DFT results

PBEsol on r2SCAN geometries predicts that Al impurity in zirconium diboride in P6/mmm, #191 (rich limits set by the pure elements or spontaneous vacancies, ignoring other compounds) (remark: the same calculation in r2SCAN missed its lab check; may not be converged with the cell's size; this route is in doubt) has an activation energy for Zr-vacancy-mediated diffusion at equilibrium under Zr-rich conditions, referenced to the most stable site of 12.50 eV and an equilibrium Ea for Zr-vacancy-assisted diffusion from the ground-state site, B-rich of 7.56 eV.
RPBE on r2SCAN geometries predicts that dissolved W in ZrN in Fm-3m (rich limits set by the pure elements or spontaneous vacancies, ignoring other compounds) (remark: the same calculation in r2SCAN missed its lab check) has an activation energy for Zr-vacancy-mediated diffusion at equilibrium under Zr-rich conditions, referenced to the most stable site of 5.41 eV and an equilibrium Ea for Zr-vacancy-assisted diffusion from the ground-state site, N-rich of 3.44 eV.